First-principles data

[PBEsol] Mg5CdSe6 in P31m, #157: direction-averaged lattice contribution to the thermal conductivity at 300 K = 6.309 W/m-K, lattice thermal conductivity perpendicular to the c axis at 300 K = 5.904 W/m-K, lattice thermal conductivity in the c direction at 300 K = 7.119 W/m-K, direction-averaged lattice contribution to the thermal conductivity at 300 K with every element isotopically pure = 6.548 W/m-K
[r2SCAN+rVV10] Ti3S2Te4 in P3m1, #156 (remark: doubtful: the average over energy may be far from the value at the Fermi level itself, and can even change the other way): average DOS within approximately ±0.2 eV of the Fermi level = 0.405 states/eV per atom
[r2SCAN] Al2In2BiAsSb2 in Fmm2: density ρ = 5.423 g cm⁻³, avg. NN distance rNN = 2.620 angstrom, a = 8.886 angstrom, cell length b = 8.902 angstrom, lattice parameter c = 12.56 angstrom, mean bond length between the Bi site and its 4 nearest neighbours = 2.828 angstrom
[MACE-MPA-0 (machine-learned potential)] Ga5AlP4Sb2 in Pmm2, -1.5% biaxial strain in the (001) plane (remark: without LO-TO splitting): ω_max(Γ) = 402 1/cm